gaseous IrH, name: iridium monohydride
functional: PBE0-D3(BJ)//ωB97X-D3(BJ)
remark: not checked against measurements; includes a large, rough spin-orbit shift
vertical electron affinity: 1.18 eV
adiabatic electron affinity: 1.19 eV
anion vertical detachment energy: 1.18 eV

substitutional F at the O site in amorphous InGaZnO4 quenched at 270 K/ps, at an O site originally bonded to Ga at 1.90 Å, Zn at 1.98 Å, Zn at 2.05 Å, In at 2.19 Å
functional: HSE06 (relaxed in HSE06)
remark: a learned potential made the glass; not checked against measurements; one site in one model
reaction energy of filling the O vacancy (negative if favourable) (from ½F2, charge 0 when empty and +1 when filled, Fermi level at the conduction band minimum): -4.92 eV

H2* → 2 H* on Cp-precovered Mo(110) (2.3 Cp/nm²), 1.75 nm² cell
functional: RPBE//rev-vdW-DF2
remark: the clean surface's value is doubtful; the clean surface's cell may differ in width
energy of the transition state less that on the clean surface, both relative to the gas: 0.08 eV

Mg-Si co-doped h-BN-like AlN (25% Mg, 25% Si of cation sites), constrained to be planar, stress-free, one quasi-random Al24Mg12Si12N48 cell
functional: HSE06 on r2SCAN+rVV10 geometries
remark: not checked against measurements
highest filled level relative to the wurtzite phase's (aligned at the anions): 0.42 eV
lowest empty level relative to the wurtzite phase's (aligned at the anions): -0.32 eV

aqueous [Cu(C2H4NO2)(H2O)4]⁺ ion, octahedral, doublet, ligand bound by 1 amine N and 1 carboxyl O; ligand, in any protonation state: glycinate
functional: B3LYP-D4/C-PCM with 12 explicit outer waters
mean bond length from Cu to the ligand's carboxyl O: 1.970 Å
mean bond length from Cu to the ligand's amine N: 2.016 Å
mean bond length from Cu to water: 2.261 Å
number of hydrogen bonds donated to the outer waters: 8
number of hydrogen bonds accepted from the outer waters: 6

N vacancy near the interface of a Si3N4 layer on the polar faces of GaN, 1.2 Å into the amorphous Si3N4 from interface 1, the Ga face, (0001), of GaN against Si3N4, at a site bonded to 1 Ga + 2 Si, Fermi level at the VBM of GaN, against N2 molecules
functional: HISS
remark: one site in one model; not checked against measurements
formation energy (charge +3): -1.08 eV
formation energy (charge +2): 0.52 eV
formation energy (charge +1): 1.44 eV
formation energy (charge 0): 4.59 eV
formation energy (charge -1): 7.94 eV

gaseous ReO3(NH2), name: amidotrioxorhenium
functional: ωB97M-V//ωB97X-D3(BJ)
Re 5d share of the extra electron's orbital in the relaxed anion: 49 %
O 2p share of the extra electron's orbital in the relaxed anion: 38 %
Re 6s share of the extra electron's orbital in the relaxed anion: 4 %
share of the extra electron's orbital in the relaxed anion that lies outside the free atoms' occupied shells: 5 %
root-mean-square radius of the extra electron's orbital in the relaxed anion: 1.6 Å

aqueous conversion of [Hf(H3SiO4)2(OH)2(H2O)2] (octahedral, singlet, ligand bound by 2 O, protonated at O ×6) to [Hf(H3SiO4)2(OH)2(H2O)3] (pentagonal bipyramidal, singlet, ligand bound by 2 O, protonated at O ×6), balanced by liquid water; ligand, in any protonation state: silicate
functional: ωB97M-V/SMD//B3LYP-D4 with no outer waters
remark: not checked against measurements
standard Gibbs energy change at 25 °C: 24.3 kJ/mol